Calculated properties

We ran r2SCAN on an O atom (bonded to 1 In, 1 Ga and 1 Zn; to 2 In, 1 Ga and 1 Zn without the defect; 3.37 Å from the defect) at an O vacancy holding two H (charge 0; as two H on metals; the missing O was bonded to 4 In; nearest metals In at 2.1 Å, In at 2.2 Å, In at 2.4 Å, In at 2.6 Å and In at 3.8 Å) in amorphous oxide with a metal composition of In:Ga:Zn = 3:1:1 (remark: not checked against measurements; a learned potential made the glass; the structure isn't a minimum in HSE06; with the core hole its sign may differ) and found that its initial-state contribution to the O 1s binding energy shift from the average over O atoms in the defect-free film is -0.23 eV and its initial-state chemical shift of the O 1s XPS binding energy from the same atom's defect-free value is -0.07 eV.

When an O atom (bonded to 2 Ga and 1 Zn; 3.05 Å from the defect) at an O vacancy (charge 0; the missing O was bonded to 1 Ga and 3 Zn; nearest metals Zn at 1.6 Å, Zn at 1.6 Å, Zn at 1.9 Å, Ga at 2.2 Å and Ga at 3.2 Å) in amorphous Ga-Zn mixed oxide with a molar Ga-to-Zn ratio of 1:1 is calculated with r2SCAN (remark: not checked against measurements; a learned potential made the glass; with the core hole its sign may differ), the initial-state contribution to the O 1s binding energy shift from the average over O atoms in the defect-free film is -0.63 eV and the initial-state chemical shift of the O 1s XPS binding energy from the same atom's defect-free value is 0.21 eV.

When an O atom (bonded to 3 In and 1 Zn; 3.37 Å from the defect) at an O vacancy with one H 4.2 Å away (charge -1; as H on metal; the missing O was bonded to 2 In and 1 Zn; the metals nearest to the vacant site are In at 1.6 Å, In at 1.8 Å, Zn at 2.2 Å, Zn at 2.6 Å and In at 3.4 Å) in low-density a-InGaZnO4 (ρ = 5.24 g/cm³) is calculated with r2SCAN (remark: not checked against measurements; a learned potential made the glass; metals trap two of the electrons, and in HSE06 such forms are almost never as stable as charge +1; without the cell's charged background, about 0.2 eV higher per unit of positive charge; with the core hole its sign may differ), the initial-state contribution to the O 1s binding energy shift from the average over O atoms in the defect-free film is -0.72 eV and the initial-state chemical shift of the O 1s XPS binding energy from the same atom's defect-free value is -0.43 eV.

When an O atom (bonded to 1 In, 2 Ga and 1 Zn; to 2 Ga and 1 Zn without the defect; 2.68 Å from the defect) at an O vacancy holding two H (charge +2; as one H on metal and a hydroxyl; the missing O was bonded to 2 Ga and 2 Zn; nearest metals Zn at 1.5 Å, Ga at 1.9 Å, Zn at 2.2 Å, Ga at 2.3 Å and Ga at 3.3 Å) in amorphous oxide with a metal composition of In:Ga:Zn = 1:3:2 is calculated with r2SCAN (remark: not checked against measurements; a learned potential made the glass; without the cell's charged background, about 0.2 eV higher per unit of positive charge; with the core hole its sign may differ), the initial-state contribution to the O 1s binding energy shift from the average over O atoms in the defect-free film is 0.34 eV and the initial-state chemical shift of the O 1s XPS binding energy from the same atom's defect-free value is 0.17 eV.

We ran r2SCAN on an O atom (bonded to 1 In, 1 Ga and 1 Zn; to 1 In, 1 Ga and 2 Zn without the defect; 3.19 Å from the defect) at an O vacancy (charge +2; the missing O was bonded to 2 Ga and 1 Zn; nearest metals Ga at 1.9 Å, Zn at 2.3 Å, Ga at 2.6 Å, Zn at 3.2 Å and Zn at 3.2 Å) in amorphous oxide with a metal composition of In:Ga:Zn = 1:2:1 (remark: not checked against measurements; a learned potential made the glass; without the cell's charged background, about 0.2 eV higher per unit of positive charge; with the core hole its sign may differ) and found that its initial-state contribution to the O 1s binding energy shift from the average over O atoms in the defect-free film is -0.52 eV and its initial-state chemical shift of the O 1s XPS binding energy from the same atom's defect-free value is -0.41 eV.

When an O atom (bonded to 3 In; 3.73 Å from the defect) at interstitial H (charge -1; as a hydroxyl; nearest metals Zn at 2.2 Å, In at 2.3 Å, In at 2.6 Å, In at 2.8 Å and In at 3.4 Å) in amorphous In-Zn mixed oxide with a molar In-to-Zn ratio of 5:1 is calculated with r2SCAN (remark: not checked against measurements; a learned potential made the glass; it may ionize in a larger cell; metals trap two of the electrons, and in HSE06 such forms are almost never as stable as charge +1; without the cell's charged background, about 0.2 eV higher per unit of positive charge; with the core hole its sign may differ), the initial-state contribution to the O 1s binding energy shift from the average over O atoms in the defect-free film is -0.87 eV and the initial-state chemical shift of the O 1s XPS binding energy from the same atom's defect-free value is -0.02 eV.

We ran r2SCAN on an O atom (bonded to 3 Ga; 3.66 Å from the defect) at an O vacancy holding two H (charge +2; as one H on metal and a hydroxyl; the missing O was bonded to 2 Ga and 2 Zn; nearest metals Ga at 1.7 Å, Ga at 2.3 Å, Zn at 2.4 Å, Zn at 2.5 Å and Ga at 3.5 Å) in amorphous Ga-Zn oxide (Ga:Zn = 2:1) (remark: not checked against measurements; a learned potential made the glass; without the cell's charged background, about 0.2 eV higher per unit of positive charge; with the core hole its sign may differ) and found that its initial-state contribution to the O 1s binding energy shift from the average over O atoms in the defect-free film is 0.80 eV and its initial-state chemical shift of the O 1s XPS binding energy from the same atom's defect-free value is 0.12 eV.

When an O atom (bonded to 3 In and 1 Ga; to 2 In and 1 Ga without the defect; 2.65 Å from the defect) at an O vacancy holding one H (charge -1; as H on metal; the missing O was bonded to 1 In and 2 Ga; nearest metals In at 1.7 Å, Ga at 1.9 Å, Ga at 2.4 Å, In at 3.2 Å and Ga at 3.4 Å) in amorphous In-Ga mixed oxide with a molar In-to-Ga ratio of 2:1 is calculated with r2SCAN (remark: not checked against measurements; a learned potential made the glass; it may ionize in a larger cell; metals trap two of the electrons, and in HSE06 such forms are almost never as stable as charge +1; without the cell's charged background, about 0.2 eV higher per unit of positive charge; with the core hole its sign may differ), the initial-state contribution to the O 1s binding energy shift from the average over O atoms in the defect-free film is 0.11 eV and the initial-state chemical shift of the O 1s XPS binding energy from the same atom's defect-free value is 0.07 eV.